Simulation summary

r2SCAN predicts that the (10-10) surface of Er (P63/mmc) (6.1 Å film) (remark: doubtful) has a density of states within about 0.2 eV of the Fermi energy of 3.102 states/eV per atom.
PBEsol predicts that Nb₂Fe (100) (I4/mmm, No. 139) (7.8 Å thick film) has a density of states within about 0.2 eV of the Fermi energy of 1.155 states/eV per atom, a DOS spin polarization near E_F of -13.53 % and a highest spin magnetic moment among all atomic sites of 1.836 Bohr magnetons.
PBEsol gives a thin film exposing the (111) face of Cu₃Sn (thickness ~9 Å, Al replacing the outermost Sn atoms) (remark: doubtful) a density of states within about 0.2 eV of the Fermi energy of 0.467 states/eV per atom.
r2SCAN gives a thin film exposing the (001) face of La₈PdSn₂ (thickness ≈ 13 Å, indices referred to the ordered cell, Lu substituted for the outermost La) a density of states within about 0.2 eV of the Fermi energy of 0.894 states/eV per atom.
PBEsol gives UCu₂Si₂ (100) (I4/mmm, No. 139) (3.9 Å thick film) a density of states within about 0.2 eV of the Fermi energy of 1.550 states/eV per atom and a DOS spin polarization near E_F of 75.72 %.
mBEEF gives SrCoSi (P4/nmm, No. 129) a density of states within about 0.2 eV of the Fermi energy of 0.516 states/eV per atom.
PBEsol gives AgBi₂F₈ (110) (C2/m, No. 12) (7.0 Å thick film) a density of states within about 0.2 eV of the Fermi energy of 0.427 states/eV per atom.
HSE06 gives MgLaSn (I4/mmm) a density of states within about 0.2 eV of the Fermi energy of 0.401 states/eV per atom.
PBEsol predicts that the (100) surface of Au4InSnSb2 (I4/mmm) (11.3 Å film) (remark: doubtful) has a density of states within about 0.2 eV of the Fermi energy of 0.458 states/eV per atom.
PBEsol predicts that the (110) surface of RuSn4 (Ccce) (5.5 Å film) has a density of states within about 0.2 eV of the Fermi energy of 0.548 states/eV per atom.
r2SCAN predicts that CoCuSn₂ (P6̄m2, No. 187) has a density of states within about 0.2 eV of the Fermi energy of 0.682 states/eV per atom, a VRH shear modulus G of 48.42 GPa, a Hill-averaged Young's modulus of 127.0 GPa, an elastic stiffness c11 of 159.7 GPa, an elastic stiffness c12 of 92.93 GPa and an elastic stiffness c13 of 81.57 GPa.
PBEsol gives La₂Rh₂In₃ (C2/m, No. 12) a density of states within about 0.2 eV of the Fermi energy of 0.658 states/eV per atom, a VRH shear modulus G of 28.69 GPa, a Hill-averaged Young's modulus of 77.69 GPa, a Poisson's ratio (Hill) of 0.354, a v_L (polycrystal) of 3.825 km/s and a transverse elastic wave velocity in the polycrystal of 1.819 km/s.